hydroxylated α-cristobalite SiO2(101) (single silanols, 4.9 OH/nm²), Sc atom (bonded to 11 C, and to O of the surface) of intact adsorbed Sc(MeCp)3, surface coverage 0.61 nm⁻² by HSE06 ΔSCF on r²SCAN+rVV10 geometries (remark: its lab check passed, but had no case like this; partly dissociated, with a bond stretched by over 18%; its calibration, in a metal, may not carry over; less sure for a transition metal in a compound) -> binding energy Eb of the scandium 2p3/2 level with respect to the vacuum level of the surface without adsorbates (calibrated to one measured line) 404.93 eV